DFT results

formula & symmetry & case & method & remark & result & experiment \\
\hline
LiNbO3-type ZnGeO$_3$ & - & -0.8% (11$\bar{2}$0) biaxial strain & HSE06+BSE & - & reflectance R at λ = 589 nm 12.17 %; n at 589 nm 2.072 & - \\
CuAl2-type Cr$_2$B & - & - & DFT-LDA & - & reflectance R at λ = 589 nm 60.09 %; n at 589 nm 3.725; extinction coefficient k at 589 nm 3.874; n at 193 nm 1.328; extinction coefficient k at 193 nm 2.378 & - \\
Al$_5$FeCr$_4$ & P4/mmm & - & r²SCAN & - & reflectance R at λ = 589 nm 50.21 %; n at 589 nm 3.472; extinction coefficient k at 589 nm 2.810; n at 193 nm 2.389; extinction coefficient k at 193 nm 2.004 & - \\
FeGe$_2$ & I4/mcm & -0.75% [001] uniaxial strain & r²SCAN & - & reflectance R at λ = 589 nm 54.00 %; n at 589 nm 3.888; extinction coefficient k at 589 nm 3.149; n at 193 nm 1.306; extinction coefficient k at 193 nm 3.026 & - \\
USb2 & P4/nmm & +1.5% uniaxial strain along [100] & GGA-PBEsol & - & reflectance R at λ = 589 nm 54.27 %; n at 589 nm 3.509; extinction coefficient k at 589 nm 3.219; n at 193 nm 1.298; extinction coefficient k at 193 nm 2.754 & - \\
HfNbSi4C6 & Cm & - & GGA-PBEsol & - & reflectance R at λ = 589 nm 33.68 %; n at 589 nm 3.676; extinction coefficient k at 589 nm 0.554; n at 193 nm 2.217; extinction coefficient k at 193 nm 1.663 & - \\
ferberite (FeWO4) & P2/c & - & GGA-PBEsol & doubtful: two programs disagree under PBEsol & reflectance R at λ = 589 nm 29.82 %; n at 589 nm 3.199; extinction coefficient k at 589 nm 0.775; extinction coefficient k at 193 nm 1.394 & refractive index 2.305 (ferberite, single listed value for biaxial crystal) \\
InTi$_2$Ge & P4/mmm & - & MS1 & - & reflectance R at λ = 589 nm 58.71 %; n at 589 nm 2.881; extinction coefficient k at 589 nm 3.585; n at 193 nm 1.171; extinction coefficient k at 193 nm 2.724 & - \\
Ga$_2$PdCo$_2$IrMn$_2$ & P$\bar{4}$m2 & under 8 GPa pressure & r²SCAN & - & reflectance R at λ = 589 nm 49.13 %; n at 193 nm 1.702; extinction coefficient k at 193 nm 1.990 & - \\
2H-WTe2 & P63/mmc & +1.5% uniaxial strain along [11-20], other dimensions held & rev-vdW-DF2 & - & reflectance R at λ = 589 nm 47.16 %; n at 589 nm 4.706; extinction coefficient k at 589 nm 1.751; n at 193 nm 1.640; extinction coefficient k at 193 nm 2.046 & - \\
InAg$_4$La & Cmmm & - & GGA-PBEsol & - & reflectance R at λ = 589 nm 61.78 %; n at 589 nm 1.654; extinction coefficient k at 589 nm 3.204; n at 193 nm 0.942; extinction coefficient k at 193 nm 1.725 & - \\
PdNi$_3$Pt$_3$Si$_2$ & I$\bar{4}$m2 & under 6 GPa pressure & r²SCAN & - & reflectance R at λ = 589 nm 63.06 %; n at 589 nm 2.625; extinction coefficient k at 589 nm 3.910; n at 193 nm 1.280; extinction coefficient k at 193 nm 1.695 & - \\
Al$_2$InNAsP & Pm & - & GGA-PBEsol & - & reflectance R at λ = 589 nm 29.16 %; n at 589 nm 3.307; extinction coefficient k at 589 nm 0.353; n at 193 nm 1.683; extinction coefficient k at 193 nm 2.481 & - \\
anatase (TiO$_2$) & - & -0.5% [100] uniaxial strain & HSE & doubtful: two programs disagree under PBEsol & reflectance R at λ = 589 nm 14.99 % & - \\
In$_2$CuNaSe$_4$ & Aem2 & - & GGA-PBEsol & - & reflectance R at λ = 589 nm 30.97 %; n at 589 nm 2.746; extinction coefficient k at 589 nm 1.371; n at 193 nm 1.792; extinction coefficient k at 193 nm 1.800 & - \\
Hg$_3$Pb$_3$S$_2$Te$_4$ & P4mm & - & vdW-DF2 & - & reflectance R at λ = 589 nm 55.24 %; n at 589 nm 3.409; n at 193 nm 1.133; extinction coefficient k at 193 nm 1.378 & - \\